Simulation summary

Calculations on the lithium thallium rhenium chloride Li₂TlReCl₈ [P1̄] with r²SCAN+rVV10 yield a hole mass (along c) of 0.23 m_e and a hole mass (at 17° from [1−10]) of 6.3 m_e.
Calculations on MoSb4O12 [I4/mmm] with r²SCAN+U yield a field gradient Vzz (Mo) of -3.24 ×10²¹ V/m², a field gradient's asymmetry (Mo) of 0.00, a quadrupole coupling size (Mo) of 1.72 MHz, a highest NQR line (Mo) of 0.517 MHz, a field gradient Vzz (Sb) of -13.8 ×10²¹ V/m² and a field gradient's asymmetry (Sb) of 0.71.
With r2SCAN meta-GGA, we obtain for MnNi5Zn2 [I4/mmm] an electrons per atom (filled shells, Mn 3d) of 5.7, a band centre from the Fermi level (filled shells, Mn 3d) of -2.62 eV, an electrons per atom (filled shells, Ni 3d) of 8.9, a band centre from the Fermi level (filled shells, Ni 3d) of -1.91 eV, an electrons per atom (filled shells, Zn 3d) of 10 and a band centre from the Fermi level (filled shells, Zn 3d) of -7.44 eV.
With r2SCAN meta-GGA, we obtain for the europium dysprosium sulfide EuDy₂S₄ [Pnma] an electron mass (along b) of 0.38 m_e, an electron mass (along c) of 0.75 m_e and an electron mass (along a) of 1.6 m_e.
With r2SCAN meta-GGA, we obtain for the Mössbauer hyperfine parameters of 99Ru in Ba₃YbRuIrO₉ [P6₃mc] an isomer shift against Ru metal (Ru) of 0.01 mm/s, a quadrupole coupling (Ru) of 0.19 mm/s, a field gradient Vzz (Ru) of 2.42 ×10²¹ V/m² and a field gradient's asymmetry (Ru) of 0.54.
With r²SCAN+SOC, we obtain for C₁₁H₁₁BrN₂O₂ [P2₁] a valence spin splitting of 0.00 meV and a conduction spin splitting of 0.00 meV.
With r2SCAN meta-GGA, we obtain for ordered Ba₀.₅Sr₀.₅Mg₃ [Amm2] a permittivity at 633 nm (ε1) of -13 and a permittivity at 633 nm (ε2) of 7.4.
With GW (G₀W₀@r²SCAN), we obtain for the thallium copper zirconium sulfide TlCuZrS₃ [Cmcm] a quasiparticle weight at valence top of 0.72 and a quasiparticle weight at conduction bottom of 0.75.
Calculations on the V-Ni-Pt compound VNiPt [Pmmm] with r2SCAN meta-GGA yield a plasma frequency of 4.74 eV, a rms Fermi velocity of 3.83 ×10⁵ m/s, a resistivity times mean free path of 8.86 ×10⁻¹⁶ Ω m², a lowest plasma frequency of 2.41 eV, a highest plasma frequency of 6.25 eV and a resistivity times mean free path along best axis of 5.20 ×10⁻¹⁶ Ω m².
Calculations on CsSn2Br5 [I4/mcm] with r²SCAN+rVV10 shifted to the HSE06 gap yield an onset of direct absorption at 1 per μm of 3.30 eV, a calculated onset above band gap of 0.21 eV, an onset of direct absorption at 10 per μm of 3.44 eV, a direct absorption at 589 nm of 0.00 per μm and an efficiency of an ideal solar cell 0.5 μm thick by direct absorption of 2.1 %.
Calculations on Ho2SiAt2 [R-3m] with HSE06 hybrid DFT (remark: 4f levels left out) yield a calculated band gap of 0.4 eV.
Calculations on the La-Co-Zn compound La₅CoZn₂ [Pbam] with r2SCAN meta-GGA yield an electrons per atom (filled shells, La 5d) of 2.5, a band centre from the Fermi level (filled shells, La 5d) of -1.27 eV, an electrons per atom (filled shells, La 4f) of 0.2, a band centre from the Fermi level (filled shells, La 4f) of -1.08 eV, an electrons per atom (filled shells, Co 3d) of 7.9 and a band centre from the Fermi level (filled shells, Co 3d) of -1.79 eV.